DFT results

Within PET-MAD-S 1.6 (machine-learned potential), GaAlN2 [P4/nmm] (+3% shear strain between [110] and [001]) is found to have an E(ε) − E(0) of 6.371 meV per atom and a shearing stress of 7.705 GPa.
Within DFT (r2SCAN), Na2CsNbO4 [I-42m] (-1% biaxial strain in the (001) plane) is found to have an E(ε) − E(0) of 1.056 meV per atom and a mean in-plane stress (negative in compression) of -0.947 GPa.
HfZr2TiO8 [I-42m] (+2% biaxial strain parallel to (001), zero out-of-plane strain) was studied in DFT (PBEsol), where its E(ε) − E(0) equals 14.80 meV per atom and its mean in-plane stress (negative in compression) equals 10.48 GPa.
Within PET-MAD-S 1.6 (machine-learned potential), FrRbAg2Te2 [P-3m1] (sheared by +3.38% between the [11-20] and [1-100] axes) is found to have an E(ε) − E(0) of 1.818 meV per atom and a shearing stress of 0.472 GPa.